First-principles data

Formula & Case & Theory & Remark & Energy of the reversed state relative to the start, with the dopants left in place [meV per formula unit] & Spontaneous polarization (half the charge switched along c) [μC/cm²] \\
\hline
Pca2₁ Hf0.5Zr0.5O2 with Si on 3.12% and Ce on 3.12% of the cation sites & zero stress, single Hf15Zr15SiCeO64 SQS cell, homogeneous polarization switching with polar and spacer layers interchanged & PBEsol & not checked against measurements & 4.2 & 49.5 \\
Pca2₁ Hf0.5Zr0.5O2 with Al on 12.5% and Mo on 6.25% of the cation sites & zero stress, single Hf13Zr13Al4Mo2O64 SQS cell, homogeneous polarization switching with polar and spacer layers interchanged & LDA & not checked against measurements & -15.7 & 41.7 \\